Simulation summary

Crystal  Symmetry  Method  Result
SnGe7  I-42m  HISS  cell volume per atom 19 Å3/atom
AsSCl  P3m1  r2SCAN+D3(BJ)  E_form -0.4 eV per atom